formula; space group; case; method; remark; result
(010)-oriented TaWO4 surface; Cmmm; 10.7 Å thick; PBEsol; doubtful; density of states within about 0.2 eV of the Fermi level 0.435 states/eV per atom
(11-20)-oriented GaAlN2 surface; R3m; 7.8 Å thick; PBEsol; -; surface energy 2.19 J/m²
ScGaYAlN4; Pm; -; PBEsol; -; static permittivity 13.2
Ti5NiBPb2; Amm2; -; LDA; doubtful; volume 15.8 Å³ per atom
CrTi3ZrN5; I4mm; -; HSE06; -; largest spin moment on one atom 2.415 μB
(110)-oriented NbZrCN surface; P4/mmm; 9.0 Å thick; PBEsol; -; surface energy 1.65 J/m²
(11-20)-oriented AlGaP2 surface; P3m1; 7.8 Å thick; PBE; -; electron affinity 3.78 eV
B11 TiAg; P4/nmm; (100) surface, 4.3 Å film; RPBE; doubtful: it includes the strain energy of another functional's geometry; surface energy 1.55 J/m²
TiGeSb; P4/nmm; (100) surface, 9.2 Å film; PBE; doubtful: it includes the strain energy of another functional's geometry; surface energy 1.21 J/m²
KBa3; P6_3/mmc; -; LDA; -; energy of formation 0.11 eV per atom
Sc4InGaN6; C2/m; neutral Sc vacancy (site 1 of 2), 24-atom cell, from the pure elements; SevenNet-0 (machine-learned potential); -; defect formation energy 7.40 eV
(11-20)-oriented Rb2LiFeF6 surface; P-3m1; 12.1 Å thick; PBEsol; doubtful: it includes the strain energy of another functional's geometry; surface energy 0.29 J/m²